* iron impurity at the CSL Σ5 (210)[001] symmetric tilt boundary in fcc copper, one impurity atom per 0.86 nm²: GGA-PBEsol (remark: the same calculation in r2SCAN missed its lab check) solute segregation energy to the lowest-energy site from a substitutional site in bulk Cu (negative if bound) 0.03 eV